First-principles data

r²SCAN+U run on CaMoO3 (space group P2_1/c) finished: electron band mass = 2.40 m_0
r²SCAN+rVV10 run on C10H8N4O2 (space group P2_1/c) finished: electron band mass = 36.00 m_0
DFT (r2SCAN) run on RbGa(SeO4)2 (space group P-3) finished: electron band mass = 0.61 m_0
r²SCAN+rVV10 run on HgHfCl6 (space group R-3) finished: electron band mass = 0.81 m_0
r²SCAN+rVV10 run on Pd2SeBr2 (space group I4_1/amd) finished: electron band mass = 0.92 m_0
DFT (r2SCAN) run on InTa7O19 (space group P-6c2) finished: electron band mass = 1.70 m_0
r²SCAN+rVV10 run on C12H8N2O4Pd (space group P2_1/c) finished: electron band mass = 2.70 m_0
DFT (r2SCAN) run on RbAlTi3O8 (space group Cm) finished: electron band mass = 3.50 m_0